Computed values

Within r²SCAN with HSE06 band edges, antisite zinc on the antimony sublattice in Li$_{3}$Zn$_{2}$SbO$_{6}$ (No. 12) (remark: further charges may be stable) is found to have a unpaired electrons (charge -2) of 1 and a unpaired electrons (charge -3) of 0.00.